WGa3 in I4/mmm, no. 139 was studied in GGA-PBE (remark: doubtful: the cell is unstable against strain in DFT), where its C11 equals 106.4 GPa, its C12 equals 205.4 GPa, its C13 equals 92.73 GPa, its C33 equals 214.2 GPa and its C44 equals 44.64 GPa. NbCu in P6_3/mmc, no. 194 was studied in MACE-MPA-0 (machine-learned potential), where its C11 equals 114.7 GPa, its C12 equals 205.8 GPa, its C13 equals 106.5 GPa, its C33 equals 145.4 GPa and its C44 equals 27.73 GPa. beta-PtAl was studied in CHGNet 0.3.0 (machine-learned potential), where its C11 equals 168.1 GPa, its C12 equals 187.4 GPa and its C44 equals 45.88 GPa. Within PET-OMAD-S (machine-learned potential), Li2PbSbBi in P4mm, no. 99 is found to have a C11 of 26.83 GPa, a C12 of 34.40 GPa, a C13 of 28.58 GPa, a C33 of 43.50 GPa and a C44 of -3.61 GPa. Within EAM (force field), Pt3Cu3Al2 in R-3m is found to have a C11 of 193.4 GPa, a C12 of 122.3 GPa, a C13 of 105.1 GPa, a C33 of 270.9 GPa and a C44 of 7.99 GPa. RuSi2 in Fm-3m, no. 225 (fixed CoSi2 cell) was studied in PET-MAD-S 1.6 (machine-learned potential), where its C11 equals 409.7 GPa, its C12 equals 364.0 GPa and its C44 equals -2.50 GPa. molybdenum in Fm-3m, no. 225 was studied in PBE+rVV10L (remark: doubtful: the cell is unstable against strain in DFT), where its C11 equals 121.0 GPa, its C12 equals 312.5 GPa and its C44 equals -1.63 GPa. Within SevenNet-0 (machine-learned potential), Li4CaCdSi2 in R-3m, no. 166 is found to have a C11 of 81.53 GPa, a C12 of 22.38 GPa, a C13 of 11.20 GPa, a C33 of 91.97 GPa and a C44 of -0.01 GPa.